{"formula": "(101)-oriented α-cristobalite SiO2 with a single-silanol surface concentration of 4.9 × 10¹⁴ cm⁻²", "case": "O atom (in C4H11HfO3; bonded to H and Hf; accepting an H bond from O) of the adsorbed product of the step O-Hf(OEt)3* + H2O → O-Hf(OH)(OEt)2* + EtOH (earlier: Hf(OEt)4 monomer binds at O-H and loses OEt as EtOH), surface concentration Γ = 0.61 nm⁻²", "xc": "PBEsol ΔSCF on r2SCAN+rVV10 geometries", "remark": "not checked against measurements; the product may have lower forms", "oxygen 1s core-electron binding energy shift (ΔCEBE) from O bonded to 2 H in gaseous H2O [eV]": -2.25}
{"formula": "Ir grown pseudomorphically on Al(111)", "xc": "RPBE", "remark": "the same calculation in r2SCAN+rVV10 missed its lab check on wetting", "formation energy per atom of monolayer 1 relative to the unstrained bulk metal (negative = wetting) [eV]": -0.38, "formation energy per atom of monolayer 2 relative to the unstrained bulk metal [eV]": 0.69, "formation energy per atom of monolayer 3 relative to the unstrained bulk metal [eV]": 0.02, "Δγ = (E_ML/sub − E_sub − N E_bulk)/A [J m-2]": -0.85, "binding energy per atom of the first monolayer relative to free atoms (positive = bound) [eV]": 6.91, "first-monolayer subsurface energy relative to the surface overlayer, per atom (negative if burial is favoured) [eV]": -0.75}
{"formula": "CCHCH2CCCHCHC on Ir(111)", "xc": "r2SCAN+rVV10//rev-vdW-DF2", "remark": "the same calculation in rev-vdW-DF2 missed its lab check", "E_form using CH4 gas and H2 gas as references [eV]": 8.00}
{"formula": "the reaction TiCl4(g) + Si2Cl6(g) + 5 H2(g) → TiSi2(s) + 10 HCl(g)", "xc": "optB88-vdW//rev-vdW-DF2", "remark": "this method missed its lab check, putting depositions too far uphill", "electronic reaction energy ΔE_r [eV]": 8.28, "Δ_rG at 200 °C, p_i = 1 bar for every gas [eV]": 6.15, "Δ_rG at 300 °C, p_i = 1 bar for every gas [eV]": 5.70, "Δ_rG at 400 °C, p_i = 1 bar for every gas [eV]": 5.27}
{"formula": "substitutional Sb on the Ni site 3.8 Å below the Ni-terminated δ-Ni2Si(100) surface", "case": "indexed with b < a < c", "xc": "RPBE on rescaled rev-vdW-DF2 geometries", "remark": "the same calculation in rev-vdW-DF2 missed its lab check on pure metals; the clean slab may be magnetic; a host atom moved far off its site; metastable, as a structure with a displaced host atom lies lower", "substitutional formation energy E_f (μ_Sb from gaseous SbH3 minus 3/2 H2, μ_Ni from ferromagnetic solid Ni) [eV]": 1.99}
{"formula": "reaction cyclo[CH(Si)CHCHCHCH]* → (Cp)* + Si* on Ni/Si-terminated NiSi(111)", "xc": "RPBE//rev-vdW-DF2", "energy barrier for the surface reaction from the adsorbed initial state [eV]": 0.25}
{"formula": "Dy-doped monoclinic ZrO2 (P21/c) with Dy on 12.5% of cation sites and charge-compensating vacancies on 3.12% of O sites", "case": "stress-free, Zr28Dy4O62 SQS supercell, one configuration", "xc": "LDA", "remark": "not checked against measurements", "smallest pseudocubic lattice constant [Å]": 5.134, "median of the three pseudocubic lattice parameters [Å]": 5.191, "largest pseudocubic lattice parameter [Å]": 5.275}
{"formula": "a-In–Ga–Zn–O with cation ratio In:Ga:Zn = 1:1:2", "case": "In atom (neighbours O at 2.13, 2.16, 2.18, 2.18 and 2.23 Å; nearest metal Zn at 2.92 Å; 2.5 Å from the defect) at an O vacancy (charge +1; the missing O was bonded to 2 In and 2 Zn; nearest metals In at 2.0 Å, Zn at 2.0 Å, In at 2.5 Å, Zn at 2.6 Å and Zn at 3.5 Å)", "xc": "r²SCAN", "remark": "not checked against measurements; a learned potential made the glass; this method's Ga and In couplings were 30 to 70% too small in two measured radicals; the isotropic part lacks core polarization; this form is never the stable one in HSE06", "isotropic hyperfine interaction with the indium-115 nucleus [MHz]": -26.6, "smallest-magnitude eigenvalue of the In-115 hyperfine matrix [MHz]": -25.0, "middle eigenvalue of the In-115 hyperfine matrix (ordered by magnitude) [MHz]": -27.1, "A_max(¹¹⁵In) (hyperfine principal value of largest magnitude) [MHz]": -27.7}
{"formula": "anatase TiO2 with 1 Mg for Ti and 1 interstitial Mg in 16 formula units", "case": "lowest arrangement found, stress-free, space group Pmm2", "xc": "r2SCAN+rVV10", "remark": "not checked against measurements", "maximum atomic displacement of Ti relative to its ideal position [Å]": 0.10, "maximum atomic displacement of O relative to its ideal position [Å]": 0.34}
{"formula": "W (tungsten)", "sg": "Im-3m, cubic", "case": "uniaxial tension along [100] superimposed on a constant hydrostatic pressure of 8 GPa, other stress components relaxed, stress and strain relative to the hydrostatic state", "xc": "r²SCAN", "transverse strain ε_[010] under an applied tensile strain of 15% [%]": -4.5, "transverse strain ε_[010] under an applied tensile strain of 17.5% [%]": -5.4}
{"formula": "gaseous 1,3-diisopropyltriazene (Htriaz)", "case": "N atom (bonded to H, N and C), molecule in vacuo", "xc": "r2SCAN on r2SCAN+rVV10 geometries", "N Bader charge (ground state) [e]": -0.79, "Bader atomic charge q(N) in the core-hole final state, hole charge counted [e]": -0.91}
{"formula": "Bi_5 on single-layer WSe2", "case": "lowest-energy non-flat-lying structure", "xc": "r2SCAN+rVV10", "shortest Bi-Bi distance in the cluster [Å]": 2.97, "d_min(Se_surf) [Å]": 3.54, "Bader charge transfer from the cluster to the support (positive when the cluster loses electrons) [e]": 0.20, "total Hirshfeld spin moment of the cluster [Bohr magnetons]": 0.8, "adhesion energy relative to the free cluster frozen in its supported geometry (positive = bound) [eV]": 0.91}
{"formula": "wurtzite gallium nitride", "sg": "P63mc, hexagonal", "case": "interstitial Mo, net spin moment: 3 μB for charge +3, 2 μB for charge +2", "xc": "HSE06", "remark": "such values missed their lab check", "relaxation energy in charge state +3, from the equilibrium geometry of charge state +2 [eV]": 0.72, "mean number of phonons emitted (Huang–Rhys factor) on relaxing in charge state +3 from the charge +2 geometry": 20, "effective phonon energy at charge +3, +3/+2 configuration coordinate [meV]": 31, "relaxation energy in charge state +2, from the equilibrium geometry of charge state +3 [eV]": 0.70, "mean number of phonons emitted (Huang–Rhys factor) on relaxing in charge state +2 from the charge +3 geometry": 20, "effective phonon energy at charge +2, +3/+2 configuration coordinate [meV]": 30}
{"formula": "SrTiO3 with the perovskite structure", "case": "(111) film clamped to the lattice of LaNiO3, space group C2/m, pseudocubic axes a ≤ b ≤ c, single domain at 0 K and fixed strain", "xc": "r2SCAN+rVV10 with PBEsol's Born charges and ε∞", "remark": "this method missed its lab check; omits the quantum motion that keeps real SrTiO3 non-polar", "out-of-plane dielectric constant between fields of ±1 MV/cm": 216, "induced out-of-plane polarisation at a field of 1 MV/cm [μC/cm²]": 19.06, "out-of-plane W_st at 1 MV/cm [J/cm³]": 7.39}
{"formula": "reaction Rh(MeCp)(chd)* + O* → Rh(cyclo[C(CH2)CHCHCHCH])(chd)* + OH* on Rh(211)", "case": "chd: 1,3-cyclohexadiene", "xc": "RPBE//rev-vdW-DF2", "remark": "this method puts whole depositions too far uphill; a bond is so stretched that an adsorbate may be little more than its pieces", "reaction energy relative to isolated adsorbed species, without coadsorbate interactions [eV]": -1.67}
{"formula": "slab model of the orthorhombic Pca21 HfO2 (101) surface (free-standing, 6 cation layers)", "case": "polar c axis, 36 Å² surface cell with 3 H2O adsorbed per face and 1 H⁺ moved from the P+ face to the P− face", "xc": "one-shot HSE06 on r2SCAN+rVV10 orbitals and geometries", "remark": "not checked against measurements; sensitive to the arrangement of H; the k-mesh can miss a band edge", "χ (bulk CBM, P⁺ surface) [eV]": -0.02, "E_vac − E_CBM(bulk) at the negative polar face [eV]": 0.17}